interstitial H near the interface of Al2O3 on 4H-SiC(0001), 5.1 Å into the 4H-SiC from interface 2, the C face, (000-1), of 4H-SiC against Al2O3, bonded to 1 C + 1 Si at charge +1, bonded to 3 Si at charge -1; HSE (remark: one site in one model; this method missed its lab check); effective correlation energy U_eff at charge state 0 -1.06 eV
interstitially incorporated O close to where an amorphous HfO2 film meets a single layer of WS2, 0.1 Å into the monolayer WS2 from interface 1, bonded to 1 S at charge 0, bonded to 1 H + 1 Hf at charge -2; HISS (remark: one site in one model; the defect moves or rebonds away from this site; its depth differs with its charge; the same calculation in HSE06 missed its lab check); effective correlation energy U_eff at charge state -1 -1.96 eV
V_Ga close to the interface of Al2O3 on the Ga-terminated (001) face of GaAs, 3.2 Å from interface 1 toward the GaAs bulk, top cation-terminated (001) GaAs/Al2O3 boundary, bonds to 4 As; HSE (remark: one site in one model; includes a wider rearrangement of the stack; the defect moves or rebonds away from this site; not converged with the cell's size; this method missed its lab check); effective correlation energy U_eff at charge state +2 -0.19 eV; effective correlation energy U_eff at charge state +1 1.07 eV; effective correlation energy U_eff at charge state 0 -0.29 eV
H_i in the interfacial region of SiO2 on Si(001), depth 0.5 Å in Si (interface 1), bonded to 2 Si in charge state +1 and to 1 Si in charge state -1; TASK (remark: one site in one model; its depth differs with its charge; the same calculation in HSE06 missed its lab check); effective correlation energy U_eff at charge state 0 0.05 eV